DFT results

orthorhombic FeNi<sub>7</sub>B<sub>4</sub> (Cmm2) by DFT (PBEsol) => longest Ni bond length in the first coordination shell 2.679 Å
gamma-TiAl (P4/mmm) by SG4 => elastic constant C<sub>13</sub> 91.16 GPa, elastic constant C<sub>33</sub> 175.6 GPa, elastic constant C<sub>44</sub> 119.9 GPa, VRH Poisson's ratio 0.252, polycrystalline P-wave velocity 7.394 km s⁻¹, isotropic aggregate V<sub>S</sub> 4.256 km s⁻¹ [observed: TiAl (γ, P4/mmm): Poisson's ratio 0.238]
WPd4 (I4/m) by SevenNet-l3i5 (machine-learned potential) => elastic constant C<sub>44</sub> 72.28 GPa, VRH Poisson's ratio 0.374, polycrystalline P-wave velocity 4.532 km s⁻¹, isotropic aggregate V<sub>S</sub> 2.030 km s⁻¹, Debye temperature from elastic wave velocities 275.3 K
cubic Ti<sub>3</sub>GaC (Pm-3m) by DFT (r2SCAN) => density of states within about 0.2 eV of the Fermi energy 0.574 states/eV per atom
Ta5WV4 (P4/mmm) by DFT (r2SCAN) => cell volume per atom 16.0 Å3/atom
tetragonal AlGaTe<sub>2</sub> (P4/nmm) by hybrid DFT (HSE06) => theoretical E<sub>g</sub> 0.00 eV
tetragonal Co<sub>2</sub>Pt<sub>2</sub>Ni<sub>3</sub>Al<sub>7</sub> (P4/mmm), on the lattice of Ir2Pt2Ni3Al7 by DFT (PBEsol) => density of states within about 0.4 eV of the Fermi energy 0.479 states/eV per atom
tetragonal IrPt (I4<sub>1</sub>/amd) by rev-vdW-DF2 => density of states within about 0.2 eV of the Fermi energy 1.169 states/eV per atom, average v<sub>F</sub> 4.448 10⁵ m/s
hexagonal Ta<sub>6</sub>FeSb<sub>2</sub> (P-62m) by DFT (PBEsol) (remark: without LO-TO splitting) => ω<sub>max</sub>(Γ) 259 1/cm
monoclinic HfGeSi<sub>4</sub>N<sub>8</sub> (Pm) by WC (remark: doubtful: it includes the strain energy of another functional's geometry) => formation energy per atom -1.13 eV per atom
trigonal Ti<sub>3</sub>TaIn<sub>2</sub>C<sub>2</sub> (P3m1) by PET-MAD-S 1.6 (machine-learned potential) => elastic constant C<sub>44</sub> 84.31 GPa, VRH Poisson's ratio 0.218, polycrystalline P-wave velocity 5.485 km s⁻¹, isotropic aggregate V<sub>S</sub> 3.294 km s⁻¹, Debye temperature from elastic wave velocities 439.2 K
TaMo (Pm-3m) by hybrid DFT (HSE06) => theoretical E<sub>g</sub> 0.00 eV
MnCoZn6 (Fm-3m) by DFT (PBEsol) => net magnetic moment μ 0.39 μB/atom
cubic Ru<sub>6</sub>CoIr (Pm-3) by DFT (r2SCAN) => net magnetic moment μ 0.14 μB/atom
trigonal PbBi<sub>2</sub>O<sub>6</sub> (P-31m), at 7.5 GPa by HSE06@PBE => theoretical E<sub>g</sub> 0.91 eV [observed: PbBi2O6 (PbSb2O6 type, P-31m) at ambient pressure: band gap 1.92 eV]
cubic CrIr<sub>3</sub> (Pm-3m) by AM05 => net magnetic moment μ 0.28 μB/atom
orthorhombic Cu<sub>2</sub>HgGeTe<sub>4</sub> (Aem2) by hybrid DFT (HSE06) => theoretical E<sub>g</sub> 0.00 eV
ZrMo2S8 (P-3m1) by DFT (LDA) => cell volume per atom 23.3 Å3/atom
CuSc4AlTe8 (P-42m) by DFT (PBEsol) => cell volume per atom 33.4 Å3/atom
hexagonal Hf<sub>3</sub>Zr<sub>3</sub>CoSb<sub>2</sub> (P-62m) by HSE03+SOC => density of states within about 0.2 eV of the Fermi energy 0.556 states/eV per atom
Rb3TaSe3Te (Cmc21) by DFT (PBEsol) => cell volume per atom 36.8 Å3/atom
rhombohedral IrCu<sub>5</sub> (R32), -2.25% biaxial strain in the (10-10) plane by DFT (r2SCAN) => density of states within about 0.2 eV of the Fermi energy 0.428 states/eV per atom, ΔE vs. the undeformed cell 9.434 meV atom⁻¹, half-trace of the in-plane stress tensor (compression negative) -5.261 GPa
tetragonal Mg<sub>2</sub>Hg<sub>2</sub>ZnTe<sub>5</sub> (I-4m2), +2% biaxial strain in the (001) plane, other dimensions held by hybrid DFT (HSE06) => theoretical E<sub>g</sub> 1.18 eV
orthorhombic CO<sub>2</sub> (Cmce), at 2 GPa by optB86b-vdW => hole effective mass (harmonic mean over directions) 2.422 m0